Relaxed structures from a DFT study of these cases:
- a 2-atom Bi cluster on Rh(111)
- a single Bi adatom on Rh(111)
- a 3-atom Bi cluster on Rh(111)
- a 4-atom Bi cluster on Rh(111)
- a 5-atom Bi cluster on Rh(111)
- a 6-atom Bi cluster on Rh(111)

They can include metastable forms and reference structures, such as a clean host or a free molecule. Learned potentials proposed many of the starting structures, and made any amorphous part.

A slab (BiRh64), relaxed in PBEsol with the first 32 atoms held:
65
Lattice="10.692 0 0 5.346 9.2596 0 0 0 25.047" pbc="T T F"
Rh 1.336 0.772 1.996
Rh 4.01 0.772 1.996
Rh 6.682 0.772 1.996
Rh 9.356 0.772 1.996
Rh 2.673 3.087 1.996
Rh 5.346 3.087 1.996
Rh 8.019 3.087 1.996
Rh 10.692 3.087 1.996
Rh 4.01 5.401 1.996
Rh 6.682 5.401 1.996
Rh 9.356 5.401 1.996
Rh 12.028 5.401 1.996
Rh 5.346 7.716 1.996
Rh 8.019 7.716 1.996
Rh 10.692 7.716 1.996
Rh 13.365 7.716 1.996
Rh 2.673 1.543 4.178
Rh 5.346 1.543 4.178
Rh 8.019 1.543 4.178
Rh 10.692 1.543 4.178
Rh 4.01 3.858 4.178
Rh 6.682 3.858 4.178
Rh 9.356 3.858 4.178
Rh 12.028 3.858 4.178
Rh 5.346 6.173 4.178
Rh 8.019 6.173 4.178
Rh 10.692 6.173 4.178
Rh 13.365 6.173 4.178
Rh 6.682 8.488 4.178
Rh 9.356 8.488 4.178
Rh 12.028 8.488 4.178
Rh 14.702 8.488 4.178
Rh 2.675 0.005 6.313
Rh 8.021 0.001 6.322
Rh 1.337 2.315 6.325
Rh 4.011 2.315 6.325
Rh 6.688 2.32 6.326
Rh 9.353 2.32 6.326
Rh 2.674 4.631 6.325
Rh 5.343 4.628 6.313
Rh 8.02 4.64 6.34
Rh 10.697 4.628 6.313
Rh 4.017 6.946 6.326
Rh 6.693 6.94 6.34
Rh 9.348 6.94 6.341
Rh 12.024 6.947 6.326
Rh 5.35 9.254 6.326
Rh 10.692 9.255 6.326
Rh 1.338 0.777 8.468
Rh 4.011 0.776 8.468
Rh 6.684 0.773 8.469
Rh 9.357 0.773 8.47
Rh 2.674 3.087 8.472
Rh 5.344 3.085 8.468
Rh 8.021 3.065 8.491
Rh 10.697 3.085 8.468
Rh 4.008 5.4 8.468
Rh 6.654 5.385 8.511
Rh 9.389 5.384 8.511
Rh 12.034 5.4 8.468
Rh 5.328 7.728 8.491
Rh 10.713 7.728 8.49
Rh 13.367 7.717 8.469
Rh 8.021 7.753 8.511
Bi 8.02 6.173 10.641

A slab (BiRh64), relaxed in PBEsol with the first 32 atoms held:
65
Lattice="10.692 0 0 5.346 9.2596 0 0 0 25.047" pbc="T T F"
Rh 1.336 0.772 1.996
Rh 4.01 0.772 1.996
Rh 6.682 0.772 1.996
Rh 9.356 0.772 1.996
Rh 2.673 3.087 1.996
Rh 5.346 3.087 1.996
Rh 8.019 3.087 1.996
Rh 10.692 3.087 1.996
Rh 4.01 5.401 1.996
Rh 6.682 5.401 1.996
Rh 9.356 5.401 1.996
Rh 12.028 5.401 1.996
Rh 5.346 7.716 1.996
Rh 8.019 7.716 1.996
Rh 10.692 7.716 1.996
Rh 13.365 7.716 1.996
Rh 2.673 1.543 4.178
Rh 5.346 1.543 4.178
Rh 8.019 1.543 4.178
Rh 10.692 1.543 4.178
Rh 4.01 3.858 4.178
Rh 6.682 3.858 4.178
Rh 9.356 3.858 4.178
Rh 12.028 3.858 4.178
Rh 5.346 6.173 4.178
Rh 8.019 6.173 4.178
Rh 10.692 6.173 4.178
Rh 13.365 6.173 4.178
Rh 6.682 8.488 4.178
Rh 9.356 8.488 4.178
Rh 12.028 8.488 4.178
Rh 14.702 8.488 4.178
Rh 2.674 0.002 6.325
Rh 8.02 0.001 6.335
Rh 1.336 2.314 6.321
Rh 4.013 2.314 6.322
Rh 6.69 2.31 6.328
Rh 9.351 2.31 6.328
Rh 2.675 4.633 6.321
Rh 5.346 4.63 6.325
Rh 8.02 4.624 6.325
Rh 10.694 4.63 6.325
Rh 6.678 6.949 6.325
Rh 9.363 6.949 6.325
Rh 12.031 6.953 6.328
Rh 14.701 6.953 6.328
Rh 10.701 9.258 6.328
Rh 16.031 9.258 6.328
Rh 1.346 0.774 8.472
Rh 4.004 0.774 8.473
Rh 6.636 0.801 8.514
Rh 9.406 0.8 8.515
Rh 2.675 3.087 8.467
Rh 5.342 3.093 8.473
Rh 8.021 3.106 8.476
Rh 10.699 3.093 8.472
Rh 4.013 5.394 8.473
Rh 6.685 5.403 8.47
Rh 9.356 5.403 8.47
Rh 12.028 5.395 8.473
Rh 5.363 7.708 8.476
Rh 8.021 7.716 8.469
Rh 10.679 7.708 8.477
Rh 13.367 7.661 8.514
Bi 8.022 0.001 10.627

A slab (BiRh64, net moment 1.1 μB), relaxed in r2SCAN+rVV10 with the first 32 atoms held:
65
Lattice="10.7147 0 0 5.3573 9.2792 0 0 0 25.1" pbc="T T F"
Rh 1.339 0.774 2
Rh 4.019 0.774 2
Rh 6.696 0.774 2
Rh 9.376 0.774 2
Rh 2.679 3.093 2
Rh 5.357 3.093 2
Rh 8.036 3.093 2
Rh 10.715 3.093 2
Rh 4.019 5.412 2
Rh 6.696 5.412 2
Rh 9.376 5.412 2
Rh 12.054 5.412 2
Rh 5.357 7.732 2
Rh 8.036 7.732 2
Rh 10.715 7.732 2
Rh 13.393 7.732 2
Rh 2.679 1.546 4.187
Rh 5.357 1.546 4.187
Rh 8.036 1.546 4.187
Rh 10.715 1.546 4.187
Rh 4.019 3.866 4.187
Rh 6.696 3.866 4.187
Rh 9.376 3.866 4.187
Rh 12.054 3.866 4.187
Rh 5.357 6.186 4.187
Rh 8.036 6.186 4.187
Rh 10.715 6.186 4.187
Rh 13.393 6.186 4.187
Rh 6.696 8.506 4.187
Rh 9.376 8.506 4.187
Rh 12.054 8.506 4.187
Rh 14.733 8.506 4.187
Rh 2.678 0.006 6.327
Rh 8.036 0 6.34
Rh 1.339 2.319 6.343
Rh 4.018 2.319 6.343
Rh 6.701 2.324 6.344
Rh 9.371 2.324 6.344
Rh 2.678 4.64 6.343
Rh 5.352 4.636 6.327
Rh 10.72 4.636 6.327
Rh 4.024 6.961 6.344
Rh 12.048 6.96 6.344
Rh 5.359 9.273 6.344
Rh 10.713 9.273 6.344
Rh 8.036 4.649 6.355
Rh 6.705 6.954 6.355
Rh 9.366 6.954 6.355
Rh 1.34 0.775 8.493
Rh 4.017 0.775 8.494
Rh 6.696 0.773 8.498
Rh 9.375 0.773 8.498
Rh 2.678 3.093 8.503
Rh 5.355 3.092 8.493
Rh 8.036 3.074 8.518
Rh 10.716 3.092 8.493
Rh 4.016 5.411 8.493
Rh 6.667 5.395 8.538
Rh 9.405 5.396 8.538
Rh 12.055 5.411 8.493
Rh 5.34 7.742 8.517
Rh 10.731 7.742 8.517
Rh 13.393 7.732 8.498
Rh 8.036 7.766 8.538
Bi 8.035 6.185 10.666

A slab (BiRh64), relaxed in RPBE with the first 32 atoms held:
65
Lattice="10.9002 0 0 5.4501 9.4399 0 0 0 25.5347" pbc="T T F"
Rh 1.362 0.787 2.035
Rh 4.088 0.787 2.035
Rh 6.812 0.787 2.035
Rh 9.538 0.787 2.035
Rh 2.725 3.147 2.035
Rh 5.45 3.147 2.035
Rh 8.175 3.147 2.035
Rh 10.9 3.147 2.035
Rh 4.088 5.506 2.035
Rh 6.812 5.506 2.035
Rh 9.538 5.506 2.035
Rh 12.262 5.506 2.035
Rh 5.45 7.866 2.035
Rh 8.175 7.866 2.035
Rh 10.9 7.866 2.035
Rh 13.625 7.866 2.035
Rh 2.725 1.573 4.259
Rh 5.45 1.573 4.259
Rh 8.175 1.573 4.259
Rh 10.9 1.573 4.259
Rh 4.088 3.933 4.259
Rh 6.812 3.933 4.259
Rh 9.538 3.933 4.259
Rh 12.262 3.933 4.259
Rh 5.45 6.293 4.259
Rh 8.175 6.293 4.259
Rh 10.9 6.293 4.259
Rh 13.625 6.293 4.259
Rh 6.812 8.653 4.259
Rh 9.538 8.653 4.259
Rh 12.262 8.653 4.259
Rh 14.988 8.653 4.259
Rh 2.725 0.003 6.431
Rh 8.175 -0.001 6.439
Rh 1.362 2.359 6.442
Rh 4.088 2.359 6.443
Rh 6.816 2.365 6.443
Rh 9.533 2.365 6.443
Rh 2.725 4.72 6.442
Rh 5.447 4.718 6.431
Rh 10.903 4.718 6.431
Rh 4.094 7.08 6.443
Rh 12.256 7.08 6.443
Rh 5.452 9.433 6.443
Rh 10.897 9.433 6.443
Rh 8.175 4.731 6.461
Rh 6.822 7.074 6.461
Rh 9.527 7.074 6.461
Rh 1.362 0.789 8.628
Rh 4.087 0.789 8.628
Rh 6.812 0.787 8.63
Rh 9.538 0.787 8.63
Rh 2.725 3.146 8.632
Rh 5.447 3.145 8.628
Rh 8.175 3.122 8.65
Rh 10.902 3.145 8.628
Rh 4.085 5.505 8.628
Rh 12.265 5.505 8.628
Rh 5.428 7.879 8.65
Rh 10.921 7.879 8.65
Rh 13.625 7.866 8.629
Rh 6.782 5.489 8.685
Rh 9.567 5.489 8.685
Rh 8.175 7.901 8.686
Bi 8.175 6.293 10.846

A slab (Bi2Rh64), relaxed in PBEsol with the first 32 atoms held:
66
Lattice="10.692 0 0 5.346 9.2596 0 0 0 25.047" pbc="T T F"
Rh 1.336 0.772 1.996
Rh 4.01 0.772 1.996
Rh 6.682 0.772 1.996
Rh 9.356 0.772 1.996
Rh 2.673 3.087 1.996
Rh 5.346 3.087 1.996
Rh 8.019 3.087 1.996
Rh 10.692 3.087 1.996
Rh 4.01 5.401 1.996
Rh 6.682 5.401 1.996
Rh 9.356 5.401 1.996
Rh 12.028 5.401 1.996
Rh 5.346 7.716 1.996
Rh 8.019 7.716 1.996
Rh 10.692 7.716 1.996
Rh 13.365 7.716 1.996
Rh 2.673 1.543 4.178
Rh 5.346 1.543 4.178
Rh 8.019 1.543 4.178
Rh 10.692 1.543 4.178
Rh 4.01 3.858 4.178
Rh 6.682 3.858 4.178
Rh 9.356 3.858 4.178
Rh 12.028 3.858 4.178
Rh 5.346 6.173 4.178
Rh 8.019 6.173 4.178
Rh 10.692 6.173 4.178
Rh 13.365 6.173 4.178
Rh 6.682 8.488 4.178
Rh 9.356 8.488 4.178
Rh 12.028 8.488 4.178
Rh 14.702 8.488 4.178
Rh 2.674 0.002 6.322
Rh 8.02 0.007 6.334
Rh 1.34 2.321 6.325
Rh 4.008 2.321 6.325
Rh 6.687 2.313 6.329
Rh 9.354 2.312 6.329
Rh 5.352 4.625 6.315
Rh 8.02 4.624 6.327
Rh 10.688 4.625 6.315
Rh 13.366 4.64 6.336
Rh 6.674 6.95 6.324
Rh 9.366 6.949 6.324
Rh 12.041 6.946 6.346
Rh 14.692 6.946 6.347
Rh 10.699 9.254 6.325
Rh 16.033 9.254 6.325
Rh 1.347 0.775 8.469
Rh 4.002 0.775 8.47
Rh 6.63 0.8 8.507
Rh 9.411 0.799 8.507
Rh 2.675 3.069 8.488
Rh 5.344 3.093 8.47
Rh 8.021 3.105 8.481
Rh 10.697 3.093 8.47
Rh 4.053 5.386 8.51
Rh 6.688 5.402 8.467
Rh 9.353 5.403 8.466
Rh 11.989 5.387 8.509
Rh 5.383 7.72 8.484
Rh 8.021 7.717 8.466
Rh 10.659 7.72 8.484
Rh 13.367 7.716 8.563
Bi 8.02 0.215 10.669
Bi 13.366 6.01 10.677

A slab (Bi2Rh64), relaxed in PBEsol with the first 32 atoms held:
66
Lattice="10.692 0 0 5.346 9.2596 0 0 0 25.047" pbc="T T F"
Rh 1.336 0.772 1.996
Rh 4.01 0.772 1.996
Rh 6.682 0.772 1.996
Rh 9.356 0.772 1.996
Rh 2.673 3.087 1.996
Rh 5.346 3.087 1.996
Rh 8.019 3.087 1.996
Rh 10.692 3.087 1.996
Rh 4.01 5.401 1.996
Rh 6.682 5.401 1.996
Rh 9.356 5.401 1.996
Rh 12.028 5.401 1.996
Rh 5.346 7.716 1.996
Rh 8.019 7.716 1.996
Rh 10.692 7.716 1.996
Rh 13.365 7.716 1.996
Rh 2.673 1.543 4.178
Rh 5.346 1.543 4.178
Rh 8.019 1.543 4.178
Rh 10.692 1.543 4.178
Rh 4.01 3.858 4.178
Rh 6.682 3.858 4.178
Rh 9.356 3.858 4.178
Rh 12.028 3.858 4.178
Rh 5.346 6.173 4.178
Rh 8.019 6.173 4.178
Rh 10.692 6.173 4.178
Rh 13.365 6.173 4.178
Rh 6.682 8.488 4.178
Rh 9.356 8.488 4.178
Rh 12.028 8.488 4.178
Rh 14.702 8.488 4.178
Rh 2.679 0.004 6.326
Rh 5.366 0.011 6.342
Rh 8.019 0.008 6.346
Rh 10.683 0.001 6.329
Rh 1.335 2.313 6.321
Rh 4.014 2.31 6.317
Rh 6.689 2.311 6.346
Rh 9.348 2.31 6.32
Rh 2.676 4.631 6.32
Rh 5.351 4.627 6.329
Rh 8.016 4.622 6.329
Rh 10.69 4.629 6.322
Rh 6.677 6.941 6.332
Rh 9.362 6.948 6.326
Rh 12.027 6.951 6.317
Rh 14.701 6.95 6.329
Rh 1.352 0.773 8.473
Rh 3.997 0.764 8.473
Rh 9.411 0.799 8.508
Rh 2.664 3.086 8.464
Rh 5.287 3.11 8.49
Rh 8.071 3.121 8.508
Rh 10.705 3.094 8.469
Rh 4.004 5.398 8.474
Rh 6.684 5.418 8.484
Rh 9.364 5.414 8.473
Rh 12.024 5.394 8.464
Rh 5.361 7.709 8.484
Rh 8.021 7.718 8.469
Rh 10.679 7.709 8.473
Rh 13.356 7.654 8.491
Rh 6.664 0.761 8.621
Bi 6.643 2.646 10.683
Bi 13.63 9.061 10.683

A slab (Bi2Rh64), relaxed in PBEsol with the first 32 atoms held:
66
Lattice="10.692 0 0 5.346 9.2596 0 0 0 25.047" pbc="T T F"
Rh 1.336 0.772 1.996
Rh 4.01 0.772 1.996
Rh 6.682 0.772 1.996
Rh 9.356 0.772 1.996
Rh 2.673 3.087 1.996
Rh 5.346 3.087 1.996
Rh 8.019 3.087 1.996
Rh 10.692 3.087 1.996
Rh 4.01 5.401 1.996
Rh 6.682 5.401 1.996
Rh 9.356 5.401 1.996
Rh 12.028 5.401 1.996
Rh 5.346 7.716 1.996
Rh 8.019 7.716 1.996
Rh 10.692 7.716 1.996
Rh 13.365 7.716 1.996
Rh 2.673 1.543 4.178
Rh 5.346 1.543 4.178
Rh 8.019 1.543 4.178
Rh 10.692 1.543 4.178
Rh 4.01 3.858 4.178
Rh 6.682 3.858 4.178
Rh 9.356 3.858 4.178
Rh 12.028 3.858 4.178
Rh 5.346 6.173 4.178
Rh 8.019 6.173 4.178
Rh 10.692 6.173 4.178
Rh 13.365 6.173 4.178
Rh 6.682 8.488 4.178
Rh 9.356 8.488 4.178
Rh 12.028 8.488 4.178
Rh 14.702 8.488 4.178
Rh 2.675 0.005 6.325
Rh 5.344 0.005 6.325
Rh 4.01 2.324 6.337
Rh 6.687 2.309 6.314
Rh 9.355 2.308 6.328
Rh 12.024 2.31 6.315
Rh 2.684 4.63 6.347
Rh 5.335 4.63 6.347
Rh 8.01 4.634 6.323
Rh 10.702 4.634 6.324
Rh 6.676 6.939 6.326
Rh 9.355 6.946 6.322
Rh 12.034 6.939 6.325
Rh 14.702 6.952 6.335
Rh 13.368 9.257 6.329
Rh 16.035 9.257 6.33
Rh 1.34 0.776 8.47
Rh 4.009 0.753 8.487
Rh 6.679 0.777 8.47
Rh 9.355 0.788 8.481
Rh 2.631 3.07 8.509
Rh 5.388 3.07 8.509
Rh 8.024 3.087 8.467
Rh 10.687 3.087 8.467
Rh 6.718 5.404 8.484
Rh 9.355 5.402 8.466
Rh 11.993 5.404 8.485
Rh 5.4 7.744 8.509
Rh 8.028 7.719 8.47
Rh 10.683 7.719 8.47
Rh 13.311 7.744 8.509
Rh 4.009 5.401 8.557
Bi 4.013 3.7 10.675
Bi 14.7 7.152 10.67

A slab (Bi2Rh64), relaxed in PBEsol with the first 32 atoms held:
66
Lattice="10.692 0 0 5.346 9.2596 0 0 0 25.047" pbc="T T F"
Rh 1.336 0.772 1.996
Rh 4.01 0.772 1.996
Rh 6.682 0.772 1.996
Rh 9.356 0.772 1.996
Rh 2.673 3.087 1.996
Rh 5.346 3.087 1.996
Rh 8.019 3.087 1.996
Rh 10.692 3.087 1.996
Rh 4.01 5.401 1.996
Rh 6.682 5.401 1.996
Rh 9.356 5.401 1.996
Rh 12.028 5.401 1.996
Rh 5.346 7.716 1.996
Rh 8.019 7.716 1.996
Rh 10.692 7.716 1.996
Rh 13.365 7.716 1.996
Rh 2.673 1.543 4.178
Rh 5.346 1.543 4.178
Rh 8.019 1.543 4.178
Rh 10.692 1.543 4.178
Rh 4.01 3.858 4.178
Rh 6.682 3.858 4.178
Rh 9.356 3.858 4.178
Rh 12.028 3.858 4.178
Rh 5.346 6.173 4.178
Rh 8.019 6.173 4.178
Rh 10.692 6.173 4.178
Rh 13.365 6.173 4.178
Rh 6.682 8.488 4.178
Rh 9.356 8.488 4.178
Rh 12.028 8.488 4.178
Rh 14.702 8.488 4.178
Rh 5.345 -0.001 6.322
Rh 10.694 0.006 6.315
Rh 4.012 2.323 6.325
Rh 6.674 2.321 6.324
Rh 9.361 2.318 6.328
Rh 12.029 2.319 6.33
Rh 5.34 4.639 6.347
Rh 8.026 4.628 6.314
Rh 10.696 4.628 6.33
Rh 13.359 4.626 6.335
Rh 4.015 6.935 6.347
Rh 6.674 6.939 6.337
Rh 9.349 6.944 6.325
Rh 12.037 6.942 6.325
Rh 13.366 9.249 6.324
Rh 8.015 9.255 6.325
Rh 1.333 0.765 8.47
Rh 4.011 0.762 8.47
Rh 6.683 0.772 8.466
Rh 9.353 0.775 8.467
Rh 2.677 3.026 8.507
Rh 5.361 3.054 8.484
Rh 8.021 3.082 8.467
Rh 10.677 3.078 8.481
Rh 6.717 5.372 8.509
Rh 9.348 5.402 8.47
Rh 11.978 5.435 8.507
Rh 8.034 7.726 8.487
Rh 10.685 7.722 8.47
Rh 13.344 7.746 8.484
Rh 5.338 7.761 8.51
Rh 4.01 5.402 8.563
Bi 13.18 4.523 10.668
Bi 5.485 6.253 10.678

A slab (Bi2Rh64, net moment 1.3 μB), relaxed in r2SCAN+rVV10 with the first 32 atoms held:
66
Lattice="10.7147 0 0 5.3573 9.2792 0 0 0 25.1" pbc="T T F"
Rh 1.339 0.774 2
Rh 4.019 0.774 2
Rh 6.696 0.774 2
Rh 9.376 0.774 2
Rh 2.679 3.093 2
Rh 5.357 3.093 2
Rh 8.036 3.093 2
Rh 10.715 3.093 2
Rh 4.019 5.412 2
Rh 6.696 5.412 2
Rh 9.376 5.412 2
Rh 12.054 5.412 2
Rh 5.357 7.732 2
Rh 8.036 7.732 2
Rh 10.715 7.732 2
Rh 13.393 7.732 2
Rh 2.679 1.546 4.187
Rh 5.357 1.546 4.187
Rh 8.036 1.546 4.187
Rh 10.715 1.546 4.187
Rh 4.019 3.866 4.187
Rh 6.696 3.866 4.187
Rh 9.376 3.866 4.187
Rh 12.054 3.866 4.187
Rh 5.357 6.186 4.187
Rh 8.036 6.186 4.187
Rh 10.715 6.186 4.187
Rh 13.393 6.186 4.187
Rh 6.696 8.506 4.187
Rh 9.376 8.506 4.187
Rh 12.054 8.506 4.187
Rh 14.733 8.506 4.187
Rh 2.678 0.002 6.342
Rh 8.036 0.007 6.35
Rh 1.342 2.325 6.343
Rh 4.015 2.325 6.343
Rh 6.7 2.317 6.344
Rh 9.372 2.317 6.344
Rh 5.362 4.633 6.329
Rh 8.036 4.635 6.348
Rh 10.709 4.633 6.329
Rh 6.686 6.965 6.341
Rh 9.385 6.965 6.341
Rh 5.351 9.271 6.339
Rh 10.72 9.271 6.339
Rh 13.393 4.65 6.35
Rh 12.065 6.96 6.363
Rh 14.721 6.96 6.362
Rh 1.345 0.777 8.498
Rh 4.011 0.777 8.498
Rh 6.645 0.8 8.531
Rh 9.427 0.8 8.531
Rh 2.678 3.077 8.514
Rh 5.354 3.098 8.495
Rh 8.036 3.111 8.507
Rh 10.717 3.098 8.495
Rh 4.058 5.398 8.534
Rh 6.698 5.414 8.494
Rh 9.373 5.413 8.494
Rh 12.013 5.398 8.534
Rh 5.389 7.736 8.508
Rh 8.036 7.732 8.496
Rh 10.682 7.736 8.508
Rh 13.393 7.732 8.601
Bi 8.036 0.229 10.693
Bi 13.393 6.005 10.702

A slab (Bi2Rh64), relaxed in RPBE with the first 32 atoms held:
66
Lattice="10.9002 0 0 5.4501 9.4399 0 0 0 25.5347" pbc="T T F"
Rh 1.362 0.787 2.035
Rh 4.088 0.787 2.035
Rh 6.812 0.787 2.035
Rh 9.538 0.787 2.035
Rh 2.725 3.147 2.035
Rh 5.45 3.147 2.035
Rh 8.175 3.147 2.035
Rh 10.9 3.147 2.035
Rh 4.088 5.506 2.035
Rh 6.812 5.506 2.035
Rh 9.538 5.506 2.035
Rh 12.262 5.506 2.035
Rh 5.45 7.866 2.035
Rh 8.175 7.866 2.035
Rh 10.9 7.866 2.035
Rh 13.625 7.866 2.035
Rh 2.725 1.573 4.259
Rh 5.45 1.573 4.259
Rh 8.175 1.573 4.259
Rh 10.9 1.573 4.259
Rh 4.088 3.933 4.259
Rh 6.812 3.933 4.259
Rh 9.538 3.933 4.259
Rh 12.262 3.933 4.259
Rh 5.45 6.293 4.259
Rh 8.175 6.293 4.259
Rh 10.9 6.293 4.259
Rh 13.625 6.293 4.259
Rh 6.812 8.653 4.259
Rh 9.538 8.653 4.259
Rh 12.262 8.653 4.259
Rh 14.988 8.653 4.259
Rh 2.724 0.001 6.44
Rh 4.085 2.365 6.442
Rh 6.816 2.356 6.448
Rh 9.533 2.356 6.448
Rh 12.264 2.365 6.442
Rh 5.452 4.715 6.433
Rh 8.175 4.712 6.445
Rh 10.897 4.715 6.433
Rh 6.801 7.084 6.441
Rh 9.548 7.084 6.44
Rh 10.908 9.433 6.443
Rh 16.341 9.433 6.444
Rh 8.175 0.005 6.458
Rh 13.625 4.731 6.457
Rh 12.276 7.081 6.47
Rh 14.973 7.081 6.47
Rh 1.37 0.789 8.63
Rh 4.079 0.789 8.629
Rh 2.724 3.125 8.646
Rh 5.445 3.152 8.629
Rh 8.175 3.167 8.64
Rh 10.904 3.152 8.629
Rh 6.815 5.507 8.625
Rh 9.534 5.507 8.625
Rh 5.488 7.87 8.642
Rh 8.175 7.866 8.624
Rh 10.861 7.87 8.642
Rh 6.758 0.814 8.679
Rh 9.591 0.815 8.679
Rh 4.129 5.491 8.681
Rh 12.22 5.491 8.681
Rh 13.625 7.864 8.756
Bi 8.175 0.233 10.874
Bi 13.625 6.107 10.884

A slab (Bi3Rh64), relaxed in PBEsol with the first 32 atoms held:
67
Lattice="10.692 0 0 5.346 9.2596 0 0 0 25.047" pbc="T T F"
Rh 1.336 0.772 1.996
Rh 4.01 0.772 1.996
Rh 6.682 0.772 1.996
Rh 9.356 0.772 1.996
Rh 2.673 3.087 1.996
Rh 5.346 3.087 1.996
Rh 8.019 3.087 1.996
Rh 10.692 3.087 1.996
Rh 4.01 5.401 1.996
Rh 6.682 5.401 1.996
Rh 9.356 5.401 1.996
Rh 12.028 5.401 1.996
Rh 5.346 7.716 1.996
Rh 8.019 7.716 1.996
Rh 10.692 7.716 1.996
Rh 13.365 7.716 1.996
Rh 2.673 1.543 4.178
Rh 5.346 1.543 4.178
Rh 8.019 1.543 4.178
Rh 10.692 1.543 4.178
Rh 4.01 3.858 4.178
Rh 6.682 3.858 4.178
Rh 9.356 3.858 4.178
Rh 12.028 3.858 4.178
Rh 5.346 6.173 4.178
Rh 8.019 6.173 4.178
Rh 10.692 6.173 4.178
Rh 13.365 6.173 4.178
Rh 6.682 8.488 4.178
Rh 9.356 8.488 4.178
Rh 12.028 8.488 4.178
Rh 14.702 8.488 4.178
Rh 0 0.001 6.329
Rh 2.683 0.008 6.33
Rh 5.351 0.005 6.342
Rh 1.346 2.311 6.325
Rh 4.015 2.309 6.34
Rh 6.675 2.32 6.316
Rh 9.356 2.307 6.326
Rh 2.68 4.63 6.334
Rh 5.337 4.629 6.336
Rh 8.011 4.633 6.325
Rh 10.705 4.637 6.322
Rh 4.013 6.936 6.342
Rh 6.679 6.944 6.332
Rh 9.347 6.947 6.312
Rh 12.036 6.953 6.348
Rh 13.356 9.252 6.347
Rh 4.001 0.734 8.546
Rh 1.334 0.769 8.472
Rh 6.715 0.812 8.499
Rh 9.38 0.802 8.482
Rh 2.63 3.102 8.515
Rh 5.402 3.111 8.511
Rh 8.033 3.095 8.468
Rh 10.69 3.09 8.466
Rh 4.008 5.367 8.514
Rh 6.708 5.401 8.483
Rh 9.356 5.399 8.46
Rh 12.008 5.376 8.487
Rh 5.395 7.749 8.51
Rh 8.025 7.712 8.471
Rh 10.66 7.678 8.502
Rh 13.36 7.725 8.58
Bi 4.028 2.38 10.65
Bi 4.183 6.873 10.68
Bi 11.815 8.604 10.681

A slab (Bi3Rh64), relaxed in PBEsol with the first 32 atoms held:
67
Lattice="10.692 0 0 5.346 9.2596 0 0 0 25.047" pbc="T T F"
Rh 1.336 0.772 1.996
Rh 4.01 0.772 1.996
Rh 6.682 0.772 1.996
Rh 9.356 0.772 1.996
Rh 2.673 3.087 1.996
Rh 5.346 3.087 1.996
Rh 8.019 3.087 1.996
Rh 10.692 3.087 1.996
Rh 4.01 5.401 1.996
Rh 6.682 5.401 1.996
Rh 9.356 5.401 1.996
Rh 12.028 5.401 1.996
Rh 5.346 7.716 1.996
Rh 8.019 7.716 1.996
Rh 10.692 7.716 1.996
Rh 13.365 7.716 1.996
Rh 2.673 1.543 4.178
Rh 5.346 1.543 4.178
Rh 8.019 1.543 4.178
Rh 10.692 1.543 4.178
Rh 4.01 3.858 4.178
Rh 6.682 3.858 4.178
Rh 9.356 3.858 4.178
Rh 12.028 3.858 4.178
Rh 5.346 6.173 4.178
Rh 8.019 6.173 4.178
Rh 10.692 6.173 4.178
Rh 13.365 6.173 4.178
Rh 6.682 8.488 4.178
Rh 9.356 8.488 4.178
Rh 12.028 8.488 4.178
Rh 14.702 8.488 4.178
Rh 2.676 0.002 6.321
Rh 8.019 0.007 6.337
Rh 1.345 2.323 6.322
Rh 4.009 2.324 6.321
Rh 6.685 2.316 6.338
Rh 9.347 2.317 6.333
Rh 2.682 4.64 6.344
Rh 5.353 4.625 6.337
Rh 8.016 4.621 6.333
Rh 10.686 4.626 6.315
Rh 6.672 6.947 6.321
Rh 9.367 6.947 6.322
Rh 12.042 6.947 6.344
Rh 5.343 9.249 6.321
Rh 10.7 9.254 6.322
Rh 14.695 6.941 6.355
Rh 1.349 0.775 8.465
Rh 4.002 0.767 8.468
Rh 6.634 0.784 8.505
Rh 9.422 0.801 8.498
Rh 5.332 3.038 8.505
Rh 2.662 3.061 8.479
Rh 8.036 3.096 8.499
Rh 10.701 3.094 8.468
Rh 6.741 5.444 8.498
Rh 9.366 5.405 8.468
Rh 11.991 5.379 8.501
Rh 5.384 7.738 8.478
Rh 8.028 7.725 8.465
Rh 10.664 7.72 8.479
Rh 4.023 5.399 8.577
Rh 13.37 7.729 8.576
Bi 8.042 0.286 10.67
Bi 5.606 4.506 10.67
Bi 13.216 6.086 10.721

A slab (Bi3Rh64, net moment 2.3 μB), relaxed in r2SCAN+rVV10 with the first 32 atoms held:
67
Lattice="10.7147 0 0 5.3573 9.2792 0 0 0 25.1" pbc="T T F"
Rh 1.339 0.774 2
Rh 4.019 0.774 2
Rh 6.696 0.774 2
Rh 9.376 0.774 2
Rh 2.679 3.093 2
Rh 5.357 3.093 2
Rh 8.036 3.093 2
Rh 10.715 3.093 2
Rh 4.019 5.412 2
Rh 6.696 5.412 2
Rh 9.376 5.412 2
Rh 12.054 5.412 2
Rh 5.357 7.732 2
Rh 8.036 7.732 2
Rh 10.715 7.732 2
Rh 13.393 7.732 2
Rh 2.679 1.546 4.187
Rh 5.357 1.546 4.187
Rh 8.036 1.546 4.187
Rh 10.715 1.546 4.187
Rh 4.019 3.866 4.187
Rh 6.696 3.866 4.187
Rh 9.376 3.866 4.187
Rh 12.054 3.866 4.187
Rh 5.357 6.186 4.187
Rh 8.036 6.186 4.187
Rh 10.715 6.186 4.187
Rh 13.393 6.186 4.187
Rh 6.696 8.506 4.187
Rh 9.376 8.506 4.187
Rh 12.054 8.506 4.187
Rh 14.733 8.506 4.187
Rh 2.686 0.008 6.345
Rh 10.712 0.002 6.344
Rh 1.346 2.313 6.34
Rh 6.688 2.323 6.33
Rh 9.375 2.31 6.347
Rh 2.683 4.641 6.346
Rh 8.028 4.641 6.345
Rh 10.727 4.645 6.34
Rh 6.694 6.957 6.349
Rh 9.365 6.961 6.326
Rh 5.362 0.004 6.356
Rh 4.023 2.313 6.353
Rh 5.347 4.637 6.35
Rh 4.021 6.95 6.356
Rh 12.06 6.967 6.365
Rh 13.383 9.27 6.363
Rh 1.335 0.77 8.496
Rh 6.725 0.808 8.522
Rh 9.397 0.801 8.507
Rh 2.633 3.111 8.535
Rh 5.405 3.114 8.54
Rh 8.044 3.098 8.496
Rh 10.712 3.096 8.495
Rh 4.016 5.38 8.534
Rh 6.72 5.408 8.508
Rh 9.376 5.41 8.489
Rh 12.034 5.389 8.509
Rh 8.042 7.73 8.495
Rh 10.681 7.697 8.527
Rh 5.407 7.764 8.533
Rh 4.009 0.739 8.575
Rh 13.392 7.738 8.613
Bi 4.01 2.39 10.674
Bi 4.212 6.878 10.703
Bi 11.843 8.613 10.703
